Formula & Space group & Theory & Result & expt. \\
\hline
AgCdInS3 & Cm & strained cells' levels (r2SCAN, without spin-orbit coupling) & holes' deformation potential 2.3 eV & - \\
gamma-In$_2$Se$_3$ & P6$_1$, hexagonal & r²SCAN & density 5.18 g/cm³; energy above competing phases -24 meV/atom; cohesive energy 3.17 eV/atom & In2Se3 (hexagonal): density 5.8 g/cm³ (298 K); In2Se3 (phase not stated): cohesive energy 3.05 eV per atom (heats of formation) \\
tetragonal HfTeZn & P4/nmm, tetragonal & r²SCAN & volume 23.6 Å³/atom & - \\
orthorhombic Ga$_4$Sc$_3$ & Immm, orthorhombic & r2SCAN+rVV10 & ratio of the second-greatest to the greatest of the three principal plasma energies 0.67; share of sunlight that a flat surface absorbs 45 %; transmittance of daylight through a film 10 nm thick 28 %; plasmonic quality −ε1/ε2 at 633 nm 0.00; reflectance at 633 nm 51 %; contrast of the reflectance between polarisations at 633 nm 9 points & - \\